First-principles data

## SiO2(101) (α-cristobalite, single SiOH: 4.9 nm⁻²), Sc atom (bonded to 11 C, and to O of the surface) of intact adsorbed ScCp3, coverage 0.61 per nm²
PBEsol ΔSCF on r²SCAN+rVV10 geometries results
remark: its lab check passed, but had no case like this; partly dissociated, with a bond stretched by over 18%; its calibration, in a metal, may not carry over; less sure for a transition metal in a compound
core-level Sc 2p3/2 binding energy (from the vacuum level of the adsorbate-free surface, calibrated to one measured line): 404.85 eV

## amorphous InGaZnO4, Ga atom (bonded to 5 O at 1.87 to 2.04 Å), defect-free, quenched sample 6
r²SCAN results
remark: such values missed their lab check; a learned potential made the glass
quadrupole coupling C_Q of ⁷¹Ga: -7.1 MHz
field-gradient asymmetry η: 0.66